Computed values

V2MnOs (Fm-3m)
functional: DFT-r2SCAN
theoretical density: 10.66 g/cm3
decomposition energy (negative if stable): 18 meV per atom
E_coh: 5.48 eV per atom
total DOS at the Fermi energy: 0.66 per eV per atom

CaHf4TiCo4PtSb6 (P3m1), temperature: 300
functional: Boltzmann equation in PET-MAD, on a structure that the potential relaxed and DFT didn't
κC/(κP + κC) at room temperature (phonon BTE, ML potential): 2.44 %
four-phonon scattering fraction for heat-carrying phonons at room temperature (BTE, MLIP): 3.2 %
phonon mean free path at 50% cumulative lattice thermal conductivity at room temperature (BTE, machine-learning potential): 44.2 nm
κL along a at room temperature (MLIP, BTE): 6.63 W/m·K
lattice thermal conductivity along the b axis at room temperature from the Boltzmann transport equation with a machine-learning potential: 6.63 W/m·K
lattice thermal conductivity along the c axis at room temperature (BTE, MLIP): 2.40 W/m·K

CsB6As5 (C2/m), temperature: 300
functional: Boltzmann equation in the hybrid HSE06
mean relative phonon linewidth at room temperature (BTE, HSE06): 0.90 %
fractional contribution of the wave-like channel to κph at room temperature (BTE, HSE06 force constants): 3.00 %

Pb2WO5 (C2/m), (11-1) surface
functional: r2SCAN+U
surface energy: 0.3 J/m^2

In2AsP (P-4m2), temperature: 300
functional: DFT-r2SCAN
max. principal κL (300 K, BTE, r2SCAN): 43.03 W/m·K
lattice contribution to the thermal conductivity at room temperature (directional average, single isotope per element, r2SCAN + BTE): 42.16 W/m·K
four-phonon contribution to the total scattering rate of heat-carrying phonons at room temperature (r2SCAN): 30 %
phonon mean-free-path at a normalised accumulated thermal conductivity of 0.5 at room temperature (Peierls–Boltzmann equation, r²SCAN): 1166.3 nm
κL along a at room temperature (BTE, r2SCAN): 43.03 W/m·K
b-axis κl at room temperature obtained by solving the BTE with the r²SCAN functional: 43.03 W/m·K

Ta3As2 (I4/mmm), (001) surface
functional: r2SCAN+rVV10
surface energy: 0.4 J/m^2

ilmenite iron titanium trioxide (R-3)
functional: DFT-r2SCAN
theoretical density: 4.91 g/cm3
decomposition energy (negative if stable): 28 meV per atom
E_coh: 6.12 eV per atom
experimental value: density = 4.72 g/cm³

Ca6Ta7N14 (R-3), anion: N
functional: DFT-r2SCAN
ΔE_rxn for hydrolytic decomposition yielding NH3: -1.92 eV per H₂O

Ba2InO (Cmcm)
functional: r2SCAN+rVV10
total magnetic moment per atom: 0.0 Bohr magnetons per atom

BeSnP2 (I-42d), temperature: 300
functional: DFT-PBEsol
κ_lat,c (300 K, BTE, PBEsol): 29.13 W/m·K

Sc2B2Se (R-3m)
functional: DFT-r2SCAN
theoretical density: 4.61 g/cm3
decomposition energy (negative if stable): 141 meV per atom
E_coh: 5.74 eV per atom
total DOS at the Fermi energy: 0.34 per eV per atom

lithium triniobate (P21/c)
functional: Boltzmann equation in r2SCAN
relative coherence contribution to the lattice thermal conductivity at room temperature (BTE, r2SCAN): 25.42 %
highest-to-lowest directional ratio of lattice thermal conductivity κl at room temperature obtained by solving the BTE with r2SCAN force constants: 1.61
lattice thermal conductivity along the least conductive direction at room temperature (BTE, r2SCAN): 2.13 W/m·K
average phonon linewidth-to-frequency ratio at room temperature from the Boltzmann transport equation with r2SCAN: 3.53 %
mean phonon thermal conductivity at room temperature calculated with the r2SCAN functional: 2.69 W/m·K